DFT results

rev-vdW-DF2 predicts that CH₂N* → HCN* + H* on Ru(101̄1) (remark: not checked against measurements) has a reaction energy for separately adsorbed reactants and products of -0.27 eV.
optB88-vdW//rev-vdW-DF2 gives the reaction cyclo[CCHCHCHCH]* + O* → cyclo[CCCHCHCH]* + OH* on Mo(110) (remark: not checked against measurements) a reaction energy for separately adsorbed reactants and products of 0.61 eV.